DFT (PBE) predicts that the (11-20) surface of HfMoC in P3m1 (7.8 Å film) has a mean distance to the nearest neighbour of 2.106 Å, a distance between the film's outermost nuclei of 6.323 Å and a shortest distance between two atoms of 1.991 Å.

DFT (PBEsol) gives In₃PAs₂ in Imm2, no. 44 a volume of 27.1 Å³/atom.

PET-OMAD-S (machine-learned potential) predicts that a neutral Ga vacancy in Ga2AlAs3 in Imm2 (30-atom cell, from the pure elements) has a defect formation energy of 3.27 eV.

DFT (PBEsol) predicts that the neutral Sr vacancy (V_Sr) in Ti₂SrBaO₆ in R3m, no. 160 (40-atom cell, from the pure elements) has a defect formation energy of 8.87 eV.

rev-vdW-DF2 gives the neutral Cu vacancy (V_Cu) (site 2 of 3) in Al₆Cu₃Pt in P3m1, no. 156 (30-atom cell) a density of states within about 0.4 eV of the Fermi level of 0.246 states/eV per atom.

DFT (PBE) gives Al₂NP(112̄0) surface in R3m, no. 160 (7.0 Å film) a surface energy of 0.47 J/m2.

PET-OMat-S (machine-learned potential) predicts that tetragonal InTe(101) surface in I4/mcm, no. 140 (5.5 Å film) has a surface energy of 0.10 J/m2.

PET-OMat-S (machine-learned potential) predicts that the (10-10) surface of HfNi2Sb in P63/mmc (3.7 Å film) has a surface energy of 2.10 J/m2.

r2SCAN meta-GGA predicts that the neutral S vacancy (V_S) in α-MgSO₄ (36-atom cell) has a mean outward shift of the defect site's first shell of neighbours of -0.409 Å and a largest shift of a host atom of 1.124 Å.

SevenNet-l3i5 (machine-learned potential) gives the neutral La self-interstitial (Laᵢ) in YLuLa₂O₆ in Pm, no. 6 (30-atom cell, from the pure elements) a defect formation energy of 4.74 eV.

r2SCAN meta-GGA gives a Hg substitutional on Cd (Hg_Cd) in PbCdLi₂ in Fm3̄m, no. 225 (1 in 8) a substitution energy of -0.19 eV.

rVV10 predicts that the neutral Pb self-interstitial (Pbᵢ) in PbBr₂ in P3m1, no. 156 (36-atom cell, Br-rich) has a defect formation energy of 5.02 eV.

PET-OMat-S (machine-learned potential) predicts that GaInPAs in P3m1, no. 156 has a volume of 25.1 Å³/atom.

DFT (PBEsol) predicts that the (110) surface of MgO in Fm-3m (8.9 Å film) has a mean distance to the nearest neighbour of 2.034 Å, a distance between the film's outermost nuclei of 7.361 Å and a shortest distance between two atoms of 2.004 Å.

DFT (PBE) gives a Co substitutional on Pt (Co_Pt) in Ni₂PdPtSi₄ in Pm, no. 6 (1 in 4) a substitution energy of 0.10 eV.

DFT (PBEsol) gives a Zn substitutional on Si (Zn_Si) in AlLaSi in I4₁md, no. 109 (1 in 10) (remark: doubtful) a calculated gap between filled and empty levels of 0.000 eV.

HSE06 hybrid DFT predicts that BeLiAs(100) surface in P4/nmm, no. 129 (14.9 Å film) has a calculated smallest direct gap of 2.221 eV.

DFT-LDA predicts that a sheet of NiPO3 in C2/m (1 layer) (remark: not the ground state) has a largest spin moment on one atom of 1.507 μB.

DFT (PBE) gives a neutral Si-on-Sn antisite (Si_Sn) (site 2 of 2) in Sn₂Ge₅Si₅ in P1, no. 1 (36-atom cell, from the pure elements) (remark: doubtful: it includes the strain energy of another functional's geometry) a defect formation energy of -0.60 eV.

r2SCAN meta-GGA gives Ni₂Co₃Si₁₀(100) surface in C2/m, no. 12 (10.8 Å film) (remark: doubtful: it includes the strain energy of another functional's geometry) a surface energy of 2.08 J/m2.

PBE+rVV10L gives Al₂GaInSb₄ in P4̄m2, no. 115 a calculated widest gap near the Fermi level of 0.279 eV and a calculated gap between filled and empty levels of 0.279 eV.

DFT-LDA predicts that the (010) surface of monoclinic ZrO2 in P21/c (10.5 Å film) has an ionization energy of 3.98 eV.

r²SCAN+D3(BJ) predicts that the (100) surface of Sr2ZrTiO6 in I4/m (8.4 Å film) has an ionization energy of 6.31 eV.

DFT (PBE) predicts that zinc blende AlAs in F4̄3m, no. 216 has a mean electronic relative permittivity of 9.539, a long-wavelength refractive index (mean over directions) of 3.088 and a birefringence (extraordinary less ordinary index) of 0.000. In the lab, it shows an electronic permittivity of 8.16 (300 K) and a refractive index of 3.2 (300 K).